DFT (PBEsol) gives iridium-site silver (next to 12 Ir) in NbIr<sub>7</sub> (Fm-3m) (1 of 28 replaced) a DOS within ~0.4 eV of E<sub>F</sub> of 0.722 states/eV per atom.

hybrid DFT (HSE06) predicts that Sr<sub>2</sub>CdO<sub>3</sub>(010) (Immm) (10.1 Å slab) has a mean NN distance of 2.424 Å, a vertical distance between the film's topmost and bottommost nuclei of 7.598 Å and a shortest interatomic distance of 2.381 Å.

DFT (PBEsol) gives a neutral vacancy on the tin sublattice (site 2 of 5) in Sn<sub>5</sub>Ge<sub>3</sub>Si<sub>4</sub> (Pm) (24-atom supercell, elemental reference states) a formation energy of 1.54 eV.

hybrid DFT (HSE06) gives InAl<sub>5</sub>As<sub>6</sub>(100) (C2) (12.2 Å slab) (remark: doubtful: it includes the strain energy of another functional's geometry) a surface energy of 0.80 J m-2.

hybrid DFT (HSE06) gives Ca<sub>2</sub>Pd<sub>6</sub>Si(0001) (R-3m) (10.1 Å slab) a vacuum work function of 4.37 eV.

MACE-MPA-0 (machine-learned potential) gives LaPd5Ag2 (I4/mmm) an E<sub>form</sub> of -0.41 eV/atom.

HISS gives Sr<sub>4</sub>IrRuO<sub>8</sub> (Cmmm) (remark: doubtful: it includes the strain energy of another functional's geometry) a ΔE<sub>mix</sub> vs. I4/mmm Sr<sub>2</sub>RuO<sub>4</sub> and I4/mmm Sr<sub>2</sub>IrO<sub>4</sub> of -92.39 meV atom⁻¹.

TASK gives the (0001) surface of NbNi3 (P63/mmc) (4.3 Å film) a DOS within ~0.2 eV of E<sub>F</sub> of 0.463 states/eV per atom.

OFR2 predicts that BaSrAl<sub>4</sub>S<sub>8</sub> (C222) has an E<sub>form</sub> of -1.61 eV/atom.

hybrid DFT (HSE06) predicts that yttrium-site zirconium in Y<sub>3</sub>Al<sub>5</sub>O<sub>12</sub> garnet (1 of 12 replaced) has a cell parameter a of 11.98 Å, a mean dopant-site bond length (CN = 8) of 2.330 Å and a relative variation of the volume per atom of -0.416 %.

hybrid DFT (HSE06) gives a neutral Sb vacancy (site 3 of 6) in Ga2Al2AsSb3 (Cm) (48-atom cell, from the pure elements) (remark: doubtful: it includes the strain energy of another functional's geometry) a formation energy of 3.64 eV.

DFT (r2SCAN) predicts that Zr<sub>6</sub>SiSb<sub>2</sub>(10-10) (P-62m) (19.5 Å slab) has a vacuum work function of 3.76 eV.